Computed values

With r2SCAN meta-GGA, we obtain for the (101) face of bismuth gallium oxide (BiGaO$_3$) (space group Pcca, No. 54) a surface formation energy of 0.69 J m⁻².